- CoCp(CO)2 adsorbed on Ru(0001), with a quarter layer of O in hcp hollows (2×2), undissociated, 0.99 molecules/nm²: r2SCAN+rVV10 E_def(surface) 0.59 eV, adsorbate contribution to the deformation energy 2.71 eV, adsorbate-slab interaction energy, excluding deformation energies -6.72 eV, E_ads,nl (nonlocal dispersion part of the adsorption energy) -0.96 eV
- BuNH2 adsorbed on TiN(111), with a full layer of O in the places of the next N, and H on one O in three, coverage 1.08 per nm², intact: r2SCAN+rVV10 (remark: an idealized termination; at best metastable, as a reacted form is lower in r2SCAN+rVV10) E_def(surface) 0.43 eV, adsorbate contribution to the deformation energy 0.04 eV, adsorbate-slab interaction energy, excluding deformation energies -1.61 eV, E_ads,nl (nonlocal dispersion part of the adsorption energy) -0.41 eV
- atomic O adsorbed on 4H-SiC(000-1), with one H on each top C atom, 1.02 adsorbates per nm²: r2SCAN+rVV10 (remark: at best metastable, as a reacted form is lower in r2SCAN+rVV10; a bond of the surface opens) E_def(surface) 2.86 eV, adsorbate-slab interaction energy, excluding deformation energies -6.31 eV, E_ads,nl (nonlocal dispersion part of the adsorption energy) -0.09 eV, adsorption-induced change in zero-point energy 0.11 eV, highest adsorbate harmonic frequency 1169 cm^-1
- BuPO3H2 adsorbed on α-cristobalite SiO2(101) with 4.9 single silanols per nm², undissociated, 0.61 molecules/nm²: r2SCAN+rVV10 E_def(surface) 0.40 eV, adsorbate contribution to the deformation energy 0.22 eV, adsorbate-slab interaction energy, excluding deformation energies -2.02 eV, E_ads,nl (nonlocal dispersion part of the adsorption energy) -0.30 eV